DFT results

Compound	System	Functional	Remark	Result
substitutional Ni on the Al site at the Σ5 (210)[001] symmetric tilt grain boundary in L1₂-ordered Al<sub>3</sub>Sc	substituting on the most compressed Al site, one solute atom per 1.12 nm²	r2SCAN meta-GGA	not checked against measurements	solute segregation energy, referenced to a substitutional site in bulk Al<sub>3</sub>Sc (negative values favour segregation) -0.21 eV
hydroxylated rutile SnO2(110), with 4.7 terminal OH and 4.7 bridging OH per nm², after adsorbing 0.8 HF per nm²	1.29 nm² cell	r²SCAN+rVV10	sensitive to the slab's thickness	average Bader charge on added F atoms coordinated to 1 Sn -0.77 e; d_F-Sn (avg.), added F bound to 1 Sn 1.979 angstrom